Simulation summary

r2SCAN gives monoclinic Nb2Ti2CN3 (space group #10) (lattice parameters set to Nb2Mo2CN3 values) an electrical resistivity at 300 K of 61.3 uOhm cm.